Calculated properties

ReTaS4 in P-6m2, No. 187 was studied in optB88-vdW, where its V/N equals 18.8 Å3/atom.